First-principles data

AlGaAsP (R3m) / r²SCAN / energy of formation: -0.56 eV/atom
švenekite (CaH4As2O8) / r2SCAN+rVV10 / energy of formation: -1.60 eV/atom
Sc11Se12 (Cmmm) / r²SCAN / energy of formation: -1.87 eV/atom
ScNi2Ge (Fm-3m) / r²SCAN / energy of formation: -0.54 eV/atom